Simulation summary

Within r2SCAN with HSE06 band edges, a Se self-interstitial (Se_i) in trigonal AgScSe2 (P-3m1) is found to have an unpaired-electron count n_unp at a net charge of +1 of 1, an unpaired-electron count n_unp at a net charge of 0 of 0.00 and an unpaired-electron count n_unp at a net charge of -2 of 0.00.
K on Ba's site in BaSb2B2O7 (R32) was studied in r2SCAN with HSE06 band edges (remark: further charges may be stable), where its unpaired-electron count n_unp at a net charge of 0 equals 1 and its unpaired-electron count n_unp at a net charge of -1 equals 0.00.
Within r2SCAN+rVV10 with HSE06 band edges, As vacancy in Cd2Ge2As3P (C2) (site 4c at 0.25 0.26 0.72) (remark: further charges may be stable) is found to have an unpaired-electron count n_unp at a net charge of 0 of 1 and an unpaired-electron count n_unp at a net charge of -1 of 0.00.
A Te-on-Se antisite (Te_Se) in monoclinic Mg3Te2Se (Cc) was studied in r2SCAN+rVV10 with HSE06 band edges, where its unpaired-electron count n_unp at a net charge of +1 equals 1 and its unpaired-electron count n_unp at a net charge of 0 equals 0.00.
Within r2SCAN+rVV10 with HSE06 band edges, F on Te's site in ScInTe3 (Cmc21) (site 4a at 0 0.4 0.69) is found to have an unpaired-electron count n_unp at a net charge of +1 of 0.00, an unpaired-electron count n_unp at a net charge of 0 of 1 and an unpaired-electron count n_unp at a net charge of -1 of 0.00.
A Fe interstitial (Fe_i) in diamond-cubic Ge was studied in r2SCAN with HSE06 band edges (remark: further charges may be stable), where its unpaired-electron count n_unp at a net charge of +1 equals 3 and its unpaired-electron count n_unp at a net charge of 0 equals 2.
Within r2SCAN with HSE06 band edges, a Mg-for-In substitution (Mg_In) in tetragonal Sr2InTaO6 (I4/m) (remark: further charges may be stable; The perfect crystal gains by a distortion that a defect or a carrier set off in another calculation, so it is probably unstable at 0 K, and these numbers are for the undistorted form) is found to have an unpaired-electron count n_unp at a net charge of +1 of 0.00, an unpaired-electron count n_unp at a net charge of 0 of 1 and an unpaired-electron count n_unp at a net charge of -1 of 0.00.
Within r2SCAN with HSE06 band edges, a Ti self-interstitial (Ti_i) in monoclinic TiSi2O6 (C2/c) (remark: further charges may be stable) is found to have an unpaired-electron count n_unp at a net charge of +4 of 0.00, an unpaired-electron count n_unp at a net charge of +3 of 1, an unpaired-electron count n_unp at a net charge of +2 of 2 and an unpaired-electron count n_unp at a net charge of +1 of 3.
S on Al's site in chalcopyrite AgAlS2 (I-42d) was studied in r2SCAN with HSE06 band edges, where its unpaired-electron count n_unp at a net charge of +1 equals 0.00, its unpaired-electron count n_unp at a net charge of 0 equals 1, its unpaired-electron count n_unp at a net charge of -1 equals 0.00, its unpaired-electron count n_unp at a net charge of -2 equals 1 and its unpaired-electron count n_unp at a net charge of -3 equals 0.00.
Zn on In's site in In2Te3 (I41md) was studied in r2SCAN+rVV10 with HSE06 band edges (remark: further charges may be stable), where its unpaired-electron count n_unp at a net charge of 0 equals 1 and its unpaired-electron count n_unp at a net charge of -1 equals 0.00.
Within r2SCAN with HSE06 band edges, F on O's site in Y4Al2O9 (P21/c) (site 4e at 0.19 0.0 0.61) (remark: further charges may be stable) is found to have an unpaired-electron count n_unp at a net charge of +1 of 0.00 and an unpaired-electron count n_unp at a net charge of 0 of 1.
A H interstitial (H_i) in orthorhombic BaMgTe2O7 (Ama2) was studied in r2SCAN with HSE06 band edges, where its unpaired-electron count n_unp at a net charge of +1 equals 0.00, its unpaired-electron count n_unp at a net charge of 0 equals 1 and its unpaired-electron count n_unp at a net charge of -1 equals 0.00.
Te vacancy in BaSrAg2Te2F2 (P4mm) (site 1a at 0 0 0.81) was studied in r2SCAN with HSE06 band edges (remark: further charges may be stable), where its unpaired-electron count n_unp at a net charge of +2 equals 0.00, its unpaired-electron count n_unp at a net charge of 0 equals 0.00, its unpaired-electron count n_unp at a net charge of -1 equals 1 and its unpaired-electron count n_unp at a net charge of -2 equals 0.00.
Within r2SCAN with HSE06 band edges, an Y vacancy (V_Y) in monoclinic YCuSe2 (P2/m) (Wyckoff site 1a, x = 0, y = 0, z = 0) is found to have an unpaired-electron count n_unp at a net charge of -2 of 1 and an unpaired-electron count n_unp at a net charge of -3 of 0.00.
A Cl-for-O substitution (Cl_O) in rhombohedral Ag2Ta4O11 (R-3c) (site (0.03, 0.28, 0.53), multiplicity 36, Wyckoff letter f) was studied in r2SCAN with HSE06 band edges (remark: further charges may be stable), where its unpaired-electron count n_unp at a net charge of +1 equals 0.00 and its unpaired-electron count n_unp at a net charge of 0 equals 1.
An O vacancy (Vac_O) in columbite-type ZnV2O6 (8d site (0.08, 0.12, 0.6)) was studied in r2SCAN with HSE06 band edges (remark: further charges may be stable), where its unpaired-electron count n_unp at a net charge of +2 equals 0.00 and its unpaired-electron count n_unp at a net charge of +1 equals 1.